Relaxed structures from a DFT study of the reaction O-SiH2(NEt2)* + H2O2 → O-SiH2(OOH)* + HNEt2 (co-reactant's ligand exchange; following O-H* + SiH2(NEt2)2 → O-SiH2(NEt2)* + HNEt2; the grafted Si is bonded to one O of the surface) on α-cristobalite SiO2(101) with 4.9 single silanols per nm²

They can include metastable forms, forms that only their symmetry keeps from distorting, and reference structures, such as a clean host or a free molecule. Many lattices were held, and may come from another functional. Learned potentials proposed many of the starting structures, and made any amorphous part.

A slab (4 C, 27 H, 1 N, 64 O and 33 Si atoms), relaxed in r2SCAN+rVV10 with the first 40 atoms held:
129
Lattice="12.8567 0 0 -2.0524 12.6918 0 0 0 27.5" pbc="T T F"
H 7.08 2.814 6
H 3.353 5.987 6
H -0.375 9.16 6
H 8.755 12.333 6
H 1.73 0.184 6.474
H 10.859 3.357 6.474
H 7.132 6.53 6.474
H 3.405 9.703 6.474
O 5.86 1.102 7.332
O 2.133 4.275 7.332
O 11.262 7.448 7.332
O 7.535 10.621 7.332
Si 6.589 2.542 7.355
Si 2.862 5.715 7.355
Si -0.866 8.888 7.355
Si 8.264 12.061 7.355
Si 2.254 0.294 7.843
O 9.266 0.518 7.774
Si 11.383 3.467 7.843
O 5.539 3.691 7.774
Si 7.656 6.64 7.843
O 1.812 6.864 7.774
Si 3.929 9.813 7.843
O 10.942 10.037 7.774
O 0 2.816 7.898
O 9.129 5.989 7.898
O 5.402 9.162 7.898
O 1.675 12.335 7.898
Si 5.232 0.017 8.345
O 2.383 1.84 8.29
Si 1.505 3.19 8.345
O 11.512 5.013 8.29
Si 10.634 6.363 8.345
O 7.785 8.186 8.29
Si 6.907 9.536 8.345
O 4.058 11.358 8.29
O 7.806 2.577 8.414
O 4.078 5.75 8.414
O 0.351 8.923 8.414
O 9.48 12.096 8.414
Si 9.107 1.721 8.85
O 10.409 2.677 8.866
Si 5.377 4.889 8.854
O 6.679 5.847 8.867
Si 1.652 8.069 8.861
O 2.958 9.019 8.866
Si 10.776 11.238 8.851
O -0.774 12.189 8.868
O 5.284 0.653 9.823
O 1.535 3.827 9.826
O 10.667 7.004 9.824
O 6.901 10.165 9.834
O 5.178 4.284 10.341
O 10.529 10.67 10.342
O 8.928 1.151 10.352
O 1.461 7.543 10.38
Si 4.594 0.378 11.249
O 0.082 2.147 11.229
O 9.173 5.346 11.209
O 1.773 11.645 11.19
Si 0.87 3.565 11.267
Si 9.98 6.751 11.255
O 5.482 8.511 11.306
Si 6.263 9.931 11.296
O 3.554 1.577 11.553
O -0.146 4.774 11.606
O 8.971 7.964 11.59
O 5.255 11.142 11.655
Si 9.403 1.381 11.883
Si 5.643 4.485 11.88
Si 1.915 7.734 11.928
Si 11.05 10.854 11.864
O -0.331 10.228 12.004
O 10.866 0.759 12.15
O 7.127 3.899 12.129
O 5.738 6.052 12.239
O 3.383 7.115 12.174
O 9.529 2.949 12.253
O -1.677 12.415 12.267
O 5.735 0.413 12.398
Si 12.42 1.114 12.375
O 2.026 3.563 12.4
Si 8.667 4.31 12.356
O 11.13 6.742 12.394
Si 4.943 7.445 12.41
O 2.015 9.285 12.384
O 7.449 9.961 12.395
Si 1.181 10.677 12.36
Si 3.34 2.67 12.73
Si -0.393 5.896 12.749
O 8.335 0.626 12.829
O 4.608 3.673 12.829
O 0.858 6.915 12.847
Si 8.753 9.076 12.751
O 10.035 10.059 12.846
Si 5.034 12.293 12.77
O 1.265 11.508 13.744
O -0.192 1.807 13.834
O 8.886 5.017 13.814
O 5.169 8.034 13.905
H 3.19 0.917 14.086
O 3.018 1.875 14.117
H 0.723 1.772 14.151
H 9.792 4.977 14.154
O -0.726 5.165 14.169
H 6.083 8.2 14.177
O 8.41 8.334 14.16
O 4.843 11.609 14.218
H -0.401 4.263 14.282
H 8.69 7.414 14.251
H 1.877 11.238 14.516
H 1.014 9.027 15.014
H 3.568 9.239 15.071
H 1.872 7.648 15.699
Si 4.219 11.877 15.7
H 5.904 0.609 15.878
C 1.639 8.705 15.851
C 2.934 9.497 15.924
N 2.738 10.969 15.887
H 0.801 11.054 16.683
H 5.246 11.448 16.676
H 1.679 12.571 16.698
H 1.049 8.785 16.767
H 3.493 9.206 16.826
C 1.782 11.496 16.885
C 2.176 11.26 18.336
H 2.259 10.194 18.564
H 3.136 11.729 18.571
H 1.422 11.684 19.004

A slab (18 H, 66 O and 33 Si atoms), relaxed in r2SCAN+rVV10 with the first 40 atoms held:
117
Lattice="12.8567 0 0 -2.0524 12.6918 0 0 0 27.5" pbc="T T F"
H 7.08 2.814 6
H 3.353 5.987 6
H -0.375 9.16 6
H 8.755 12.333 6
H 1.73 0.184 6.474
H 10.859 3.357 6.474
H 7.132 6.53 6.474
H 3.405 9.703 6.474
O 5.86 1.102 7.332
O 2.133 4.275 7.332
O 11.262 7.448 7.332
O 7.535 10.621 7.332
Si 6.589 2.542 7.355
Si 2.862 5.715 7.355
Si -0.866 8.888 7.355
Si 8.264 12.061 7.355
Si 2.254 0.294 7.843
O 9.266 0.518 7.774
Si 11.383 3.467 7.843
O 5.539 3.691 7.774
Si 7.656 6.64 7.843
O 1.812 6.864 7.774
Si 3.929 9.813 7.843
O 10.942 10.037 7.774
O 0 2.816 7.898
O 9.129 5.989 7.898
O 5.402 9.162 7.898
O 1.675 12.335 7.898
Si 5.232 0.017 8.345
O 2.383 1.84 8.29
Si 1.505 3.19 8.345
O 11.512 5.013 8.29
Si 10.634 6.363 8.345
O 7.785 8.186 8.29
Si 6.907 9.536 8.345
O 4.058 11.358 8.29
O 7.806 2.577 8.414
O 4.078 5.75 8.414
O 0.351 8.923 8.414
O 9.48 12.096 8.414
Si 9.109 1.722 8.848
O 10.409 2.678 8.864
Si 5.378 4.891 8.854
O 6.679 5.849 8.866
Si 1.65 8.067 8.856
O 2.956 9.019 8.868
Si 10.775 11.237 8.852
O -0.773 12.187 8.868
O 5.269 0.627 9.84
O 1.542 3.835 9.822
O 10.674 7.013 9.818
O 6.903 10.169 9.832
O 8.938 1.147 10.346
O 5.189 4.303 10.349
O 10.524 10.666 10.34
O 1.446 7.509 10.36
O 0.151 2.113 11.226
O 9.195 5.342 11.195
Si 4.616 0.372 11.291
Si 0.891 3.554 11.267
Si 9.996 6.749 11.252
O 5.486 8.517 11.299
Si 6.277 9.933 11.298
O 1.773 11.65 11.273
O 3.593 1.581 11.615
O -0.157 4.732 11.612
O 8.979 7.951 11.596
O 5.275 11.142 11.675
Si 9.446 1.385 11.865
Si 5.677 4.501 11.882
Si 1.919 7.677 11.901
Si 11.061 10.827 11.859
O -0.325 10.179 11.966
O 10.908 0.754 12.112
O 7.158 3.903 12.115
O 3.397 7.063 12.108
O 9.569 2.952 12.232
Si 8.7 4.307 12.346
O 5.781 6.07 12.256
O -1.645 12.383 12.274
O 5.771 0.401 12.428
Si 12.462 1.09 12.369
O 2.058 3.592 12.388
O 11.151 6.737 12.383
Si 4.937 7.438 12.379
O 2.032 9.227 12.353
O 7.463 9.952 12.393
Si 1.18 10.605 12.367
Si -0.393 5.864 12.749
O 8.383 0.639 12.82
Si 3.366 2.711 12.755
O 4.643 3.703 12.839
O 0.882 6.857 12.835
Si 8.761 9.062 12.757
O 10.049 10.039 12.847
Si 5.088 12.304 12.787
O -0.17 1.789 13.825
O 8.919 5.01 13.802
O 1.265 11.332 13.814
O 5.093 8.061 13.882
H 0.733 1.744 14.173
O 3.008 1.992 14.172
H 9.821 4.96 14.154
O -0.758 5.15 14.166
H 5.998 8.204 14.198
O 8.396 8.328 14.163
H 3.36 1.104 14.317
H -0.395 4.27 14.326
H 8.713 7.425 14.289
O 4.968 11.652 14.259
H 1.691 10.836 14.54
H 3.996 8.974 15.085
H 5.323 0.263 15.653
O 3.011 10.519 15.725
Si 4.134 11.752 15.651
O 3.794 9.306 15.986
H 5.064 11.674 16.783

A slab (18 H, 66 O and 33 Si atoms), relaxed in r2SCAN+rVV10 with the first 40 atoms held:
117
Lattice="12.8567 0 0 -2.0524 12.6918 0 0 0 27.5" pbc="T T F"
H 7.08 2.814 6
H 3.353 5.987 6
H -0.375 9.16 6
H 8.755 12.333 6
H 1.73 0.184 6.474
H 10.859 3.357 6.474
H 7.132 6.53 6.474
H 3.405 9.703 6.474
O 5.86 1.102 7.332
O 2.133 4.275 7.332
O 11.262 7.448 7.332
O 7.535 10.621 7.332
Si 6.589 2.542 7.355
Si 2.862 5.715 7.355
Si -0.866 8.888 7.355
Si 8.264 12.061 7.355
Si 2.254 0.294 7.843
O 9.266 0.518 7.774
Si 11.383 3.467 7.843
O 5.539 3.691 7.774
Si 7.656 6.64 7.843
O 1.812 6.864 7.774
Si 3.929 9.813 7.843
O 10.942 10.037 7.774
O 0 2.816 7.898
O 9.129 5.989 7.898
O 5.402 9.162 7.898
O 1.675 12.335 7.898
Si 5.232 0.017 8.345
O 2.383 1.84 8.29
Si 1.505 3.19 8.345
O 11.512 5.013 8.29
Si 10.634 6.363 8.345
O 7.785 8.186 8.29
Si 6.907 9.536 8.345
O 4.058 11.358 8.29
O 7.806 2.577 8.414
O 4.078 5.75 8.414
O 0.351 8.923 8.414
O 9.48 12.096 8.414
Si 9.111 1.724 8.847
Si 10.779 11.238 8.849
O 10.41 2.68 8.864
Si 5.377 4.892 8.857
O 6.68 5.849 8.865
Si 1.643 8.063 8.85
O 2.954 9.013 8.87
O -0.772 12.19 8.867
O 5.274 0.62 9.845
O 1.55 3.839 9.819
O 10.684 7.027 9.811
O 6.901 10.123 9.857
O 8.956 1.157 10.349
O 1.367 7.484 10.33
O 10.554 10.664 10.341
O 5.199 4.308 10.354
O 0.167 2.11 11.214
O 9.216 5.35 11.177
Si 10.022 6.752 11.247
Si 4.642 0.361 11.306
Si 0.906 3.55 11.263
Si 6.306 9.914 11.346
O 1.818 11.631 11.295
O 5.497 8.522 11.431
O 3.61 1.559 11.641
O -0.152 4.715 11.617
O 9.006 7.952 11.608
O 5.337 11.158 11.706
Si 1.932 7.609 11.84
Si 9.475 1.407 11.863
Si 5.693 4.51 11.887
O 3.397 6.947 11.884
Si -1.743 10.838 11.85
O -0.28 10.175 11.974
O 10.932 0.761 12.116
O 7.18 3.908 12.097
O 9.603 2.975 12.228
Si 8.717 4.322 12.332
O 5.789 6.067 12.29
O 2.076 9.16 12.287
Si 1.247 10.543 12.35
O -1.603 12.394 12.259
O 5.797 0.391 12.442
Si 12.49 1.091 12.363
O 2.075 3.582 12.381
O 11.182 6.738 12.373
Si 4.861 7.392 12.416
O 7.513 9.938 12.432
Si -0.374 5.853 12.749
O 8.404 0.683 12.825
Si 3.385 2.713 12.758
O 4.672 3.686 12.837
O 0.917 6.823 12.832
Si 8.834 9.069 12.763
O 10.099 10.067 12.847
Si 5.125 12.326 12.806
O -0.135 1.782 13.822
O 8.926 5.048 13.781
O 1.387 11.228 13.823
O 4.686 7.88 13.929
H 9.825 5.001 14.14
H 0.774 1.745 14.158
O 3.01 2.027 14.189
O -0.756 5.152 14.169
H 8.65 7.349 14.184
O 8.657 8.318 14.206
H -0.383 4.281 14.346
O 5.027 11.719 14.304
H 3.481 1.221 14.428
H 5.309 8.435 14.435
H 1.621 10.647 14.553
H 7.481 11.793 15.078
O 6.117 9.627 15.352
Si 6.137 11.297 15.429
H 7.846 8.941 15.654
O 7.186 9.288 16.299
H 5.686 11.746 16.756

A slab (18 H, 66 O and 33 Si atoms), relaxed in r2SCAN+rVV10 with the first 40 atoms held:
117
Lattice="12.8567 0 0 -2.0524 12.6918 0 0 0 27.5" pbc="T T F"
H 7.08 2.814 6
H 3.353 5.987 6
H -0.375 9.16 6
H 8.755 12.333 6
H 1.73 0.184 6.474
H 10.859 3.357 6.474
H 7.132 6.53 6.474
H 3.405 9.703 6.474
O 5.86 1.102 7.332
O 2.133 4.275 7.332
O 11.262 7.448 7.332
O 7.535 10.621 7.332
Si 6.589 2.542 7.355
Si 2.862 5.715 7.355
Si -0.866 8.888 7.355
Si 8.264 12.061 7.355
Si 2.254 0.294 7.843
O 9.266 0.518 7.774
Si 11.383 3.467 7.843
O 5.539 3.691 7.774
Si 7.656 6.64 7.843
O 1.812 6.864 7.774
Si 3.929 9.813 7.843
O 10.942 10.037 7.774
O 0 2.816 7.898
O 9.129 5.989 7.898
O 5.402 9.162 7.898
O 1.675 12.335 7.898
Si 5.232 0.017 8.345
O 2.383 1.84 8.29
Si 1.505 3.19 8.345
O 11.512 5.013 8.29
Si 10.634 6.363 8.345
O 7.785 8.186 8.29
Si 6.907 9.536 8.345
O 4.058 11.358 8.29
O 7.806 2.577 8.414
O 4.078 5.75 8.414
O 0.351 8.923 8.414
O 9.48 12.096 8.414
Si 9.109 1.722 8.847
O 10.409 2.678 8.864
Si 5.378 4.89 8.852
O 6.678 5.851 8.866
Si 1.649 8.065 8.853
O 2.956 9.017 8.868
Si 10.778 11.238 8.854
O -0.773 12.191 8.867
O 5.263 0.642 9.83
O 1.542 3.838 9.821
O 10.677 7.016 9.816
O 6.881 10.163 9.839
O 8.939 1.148 10.346
O 5.192 4.295 10.344
O 1.441 7.484 10.347
O 10.557 10.67 10.35
O 0.135 2.135 11.227
O 9.176 5.368 11.195
Si 9.989 6.768 11.248
Si 4.607 0.398 11.281
Si 0.885 3.571 11.265
Si 6.267 9.954 11.318
O 1.773 11.672 11.273
O 5.466 8.543 11.35
O 3.579 1.605 11.598
O -0.159 4.757 11.601
O 8.984 7.984 11.576
O 5.275 11.167 11.714
Si 9.446 1.402 11.863
Si 5.679 4.499 11.876
Si 1.916 7.67 11.883
Si 11.08 10.849 11.875
O -0.304 10.218 12.033
O 10.905 0.766 12.119
O 7.159 3.902 12.117
O 3.388 7.039 12.1
O 9.579 2.973 12.209
O 5.79 6.073 12.232
Si 8.699 4.32 12.342
O 2.056 9.226 12.289
O -1.644 12.409 12.277
O 5.772 0.456 12.401
Si 12.457 1.111 12.373
O 2.047 3.607 12.391
O 11.14 6.751 12.385
Si 4.923 7.421 12.385
O 7.465 9.97 12.403
Si 1.224 10.613 12.379
Si 3.358 2.725 12.749
Si -0.4 5.881 12.745
O 8.383 0.672 12.829
O 4.637 3.716 12.835
O 0.871 6.878 12.833
Si 8.769 9.08 12.751
O 10.052 10.062 12.849
Si 5.07 12.357 12.8
O -0.176 1.811 13.829
O 8.922 5.013 13.802
O 1.408 11.284 13.842
O 5.05 7.979 13.921
H 0.726 1.761 14.18
O 3.005 2.001 14.164
H 9.824 4.959 14.152
O -0.761 5.157 14.158
O 8.418 8.327 14.15
H 3.395 1.134 14.331
H -0.397 4.277 14.312
H 8.754 7.43 14.269
H 5.949 8.117 14.255
O 4.871 11.793 14.29
H 1.989 10.772 14.438
H 3.771 8.891 14.82
O 3.158 9.57 15.183
H 6.337 10.003 15.275
Si 5.279 10.974 15.623
O 3.936 10.205 16.245
H 5.676 11.858 16.733

A slab (18 H, 66 O and 33 Si atoms), relaxed in r2SCAN+rVV10 with the first 40 atoms held:
117
Lattice="12.8567 0 0 -2.0524 12.6918 0 0 0 27.5" pbc="T T F"
H 7.08 2.814 6
H 3.353 5.987 6
H -0.375 9.16 6
H 8.755 12.333 6
H 1.73 0.184 6.474
H 10.859 3.357 6.474
H 7.132 6.53 6.474
H 3.405 9.703 6.474
O 5.86 1.102 7.332
O 2.133 4.275 7.332
O 11.262 7.448 7.332
O 7.535 10.621 7.332
Si 6.589 2.542 7.355
Si 2.862 5.715 7.355
Si -0.866 8.888 7.355
Si 8.264 12.061 7.355
Si 2.254 0.294 7.843
O 9.266 0.518 7.774
Si 11.383 3.467 7.843
O 5.539 3.691 7.774
Si 7.656 6.64 7.843
O 1.812 6.864 7.774
Si 3.929 9.813 7.843
O 10.942 10.037 7.774
O 0 2.816 7.898
O 9.129 5.989 7.898
O 5.402 9.162 7.898
O 1.675 12.335 7.898
Si 5.232 0.017 8.345
O 2.383 1.84 8.29
Si 1.505 3.19 8.345
O 11.512 5.013 8.29
Si 10.634 6.363 8.345
O 7.785 8.186 8.29
Si 6.907 9.536 8.345
O 4.058 11.358 8.29
O 7.806 2.577 8.414
O 4.078 5.75 8.414
O 0.351 8.923 8.414
O 9.48 12.096 8.414
Si 9.109 1.722 8.847
O 10.409 2.679 8.865
Si 5.379 4.892 8.856
O 6.679 5.85 8.866
Si 1.648 8.066 8.851
O 2.956 9.016 8.87
Si 10.777 11.237 8.852
O -0.772 12.189 8.868
O 5.269 0.626 9.84
O 1.541 3.834 9.823
O 10.668 7.016 9.818
O 6.905 10.161 9.836
O 8.942 1.14 10.342
O 1.422 7.494 10.345
O 10.543 10.663 10.342
O 5.196 4.318 10.357
O 0.14 2.123 11.229
O 9.188 5.358 11.206
Si 4.616 0.376 11.293
Si 0.889 3.558 11.268
Si 9.993 6.762 11.255
O 5.488 8.522 11.324
Si 6.28 9.939 11.305
O 1.772 11.655 11.278
O 3.597 1.588 11.614
O -0.155 4.741 11.613
O 8.983 7.969 11.604
O 5.279 11.154 11.666
Si 9.448 1.387 11.86
Si 5.68 4.511 11.894
Si 1.915 7.662 11.876
Si 11.075 10.835 11.862
O -0.312 10.188 11.995
O 10.907 0.752 12.117
O 7.16 3.912 12.128
O 3.391 7.032 12.052
O 9.574 2.957 12.21
O 5.781 6.078 12.286
O 2.053 9.214 12.313
O -1.635 12.394 12.263
O 5.771 0.407 12.429
Si 12.461 1.093 12.37
O 2.055 3.591 12.391
Si 8.706 4.31 12.351
O 11.153 6.748 12.383
Si 4.914 7.434 12.377
O 7.463 9.962 12.403
Si 1.205 10.594 12.37
Si -0.394 5.873 12.749
O 8.379 0.653 12.817
Si 3.368 2.716 12.756
O 4.643 3.709 12.843
O 0.886 6.861 12.834
Si 8.768 9.079 12.766
O 10.053 10.059 12.847
Si 5.09 12.312 12.783
O -0.17 1.781 13.831
O 8.936 4.988 13.815
O 1.342 11.271 13.838
O 4.958 8.06 13.889
H 0.733 1.734 14.177
O 3.013 2 14.176
H 9.844 4.947 14.153
O -0.765 5.168 14.169
O 8.42 8.36 14.181
O 4.984 11.647 14.243
H 3.404 1.135 14.349
H 8.761 7.471 14.332
H 5.825 8.235 14.281
H -0.366 4.311 14.362
H 1.859 10.748 14.479
H 3.651 9.015 14.696
O 3.084 9.585 15.266
Si 4.412 11.626 15.759
H 3.176 12.435 15.816
O 4.102 10.057 16.215
H 5.433 12.05 16.732

A slab (18 H, 66 O and 33 Si atoms), relaxed in r2SCAN+rVV10 with the first 40 atoms held:
117
Lattice="12.8567 0 0 -2.0524 12.6918 0 0 0 27.5" pbc="T T F"
H 7.08 2.814 6
H 3.353 5.987 6
H -0.375 9.16 6
H 8.755 12.333 6
H 1.73 0.184 6.474
H 10.859 3.357 6.474
H 7.132 6.53 6.474
H 3.405 9.703 6.474
O 5.86 1.102 7.332
O 2.133 4.275 7.332
O 11.262 7.448 7.332
O 7.535 10.621 7.332
Si 6.589 2.542 7.355
Si 2.862 5.715 7.355
Si -0.866 8.888 7.355
Si 8.264 12.061 7.355
Si 2.254 0.294 7.843
O 9.266 0.518 7.774
Si 11.383 3.467 7.843
O 5.539 3.691 7.774
Si 7.656 6.64 7.843
O 1.812 6.864 7.774
Si 3.929 9.813 7.843
O 10.942 10.037 7.774
O 0 2.816 7.898
O 9.129 5.989 7.898
O 5.402 9.162 7.898
O 1.675 12.335 7.898
Si 5.232 0.017 8.345
O 2.383 1.84 8.29
Si 1.505 3.19 8.345
O 11.512 5.013 8.29
Si 10.634 6.363 8.345
O 7.785 8.186 8.29
Si 6.907 9.536 8.345
O 4.058 11.358 8.29
O 7.806 2.577 8.414
O 4.078 5.75 8.414
O 0.351 8.923 8.414
O 9.48 12.096 8.414
Si 9.11 1.723 8.845
Si 5.377 4.889 8.85
O 10.409 2.681 8.864
O 6.676 5.851 8.866
Si 1.65 8.064 8.855
O 2.954 9.02 8.868
Si 10.777 11.238 8.854
O -0.773 12.189 8.868
O 5.266 0.639 9.833
O 1.542 3.84 9.82
O 10.677 7.02 9.815
O 6.868 10.161 9.843
O 8.949 1.147 10.342
O 5.193 4.267 10.33
O 10.539 10.675 10.349
O 1.46 7.479 10.351
O 0.139 2.139 11.229
O 9.158 5.388 11.19
Si 9.985 6.779 11.246
Si 4.606 0.403 11.284
Si 0.886 3.576 11.264
Si 6.262 9.972 11.328
O 1.767 11.682 11.281
O 5.45 8.569 11.384
O 3.58 1.614 11.593
O -0.161 4.759 11.601
O 8.988 8.001 11.575
O 5.285 11.195 11.733
Si 9.455 1.421 11.855
Si 5.684 4.492 11.856
Si 1.923 7.675 11.892
Si 11.072 10.852 11.869
O -0.315 10.211 12.004
O 10.906 0.776 12.128
O 7.161 3.893 12.111
O 3.392 7.048 12.142
O 9.599 2.996 12.18
O 5.799 6.072 12.163
Si 8.698 4.327 12.331
O 2.046 9.235 12.281
O -1.644 12.411 12.275
O 5.763 0.464 12.414
Si 12.462 1.115 12.375
O 2.048 3.615 12.391
O 11.133 6.751 12.386
Si 4.937 7.413 12.397
O 7.468 9.989 12.403
Si 1.206 10.613 12.371
Si 3.362 2.736 12.743
Si -0.402 5.886 12.743
O 8.376 0.723 12.822
O 4.64 3.728 12.83
O 0.867 6.884 12.832
Si 8.766 9.094 12.751
Si 5.08 12.392 12.812
O 10.052 10.07 12.857
O -0.164 1.811 13.832
O 8.92 5.008 13.797
O 1.344 11.282 13.842
O 5.137 7.885 13.95
H 9.825 4.957 14.14
O 8.399 8.335 14.145
H 0.743 1.769 14.171
O 3.015 2.009 14.16
O -0.758 5.162 14.159
H 6.054 8.023 14.233
H 3.389 1.132 14.309
H -0.399 4.277 14.302
H 8.76 7.449 14.275
O 4.938 11.872 14.324
H 1.904 10.775 14.463
O 3.388 9.98 15.091
H 3.908 8.196 15.345
Si 4.775 10.81 15.531
H 5.926 9.894 15.599
O 3.418 8.793 15.952
H 4.571 11.525 16.802
